First-principles data

DFT-PBE run on ZnGeN2 (zinc germanium dinitride) (space group R3m) finished: G_VRH = 74.31 GPa, Young's modulus (Voigt–Reuss–Hill average) = 190.3 GPa, elastic modulus C11 = 260.7 GPa, elastic modulus C12 = 106.0 GPa, elastic modulus C13 = 69.53 GPa, elastic modulus C33 = 289.8 GPa
rev-vdW-DF2 run on SnReS4 (space group P2/m) finished: mass density = 5.962 g/cc, nearest-neighbor distance averaged over all atoms = 2.425 Å, lattice parameter a = 5.438 Å, b-axis length = 3.383 Å, unit-cell parameter c = 6.569 Å, β angle of the conventional unit cell = 93.38 degrees
PBE+U run on Ag2NiV3O10 (space group Pm) finished: net spin moment = 0.1 Bohr magnetons per atom
DFT-HSE06 run on gamma-magnesium dihydride (space group Pbcn), +1% biaxial strain in the (001) plane finished: computed minimum direct energy gap = 4.841 eV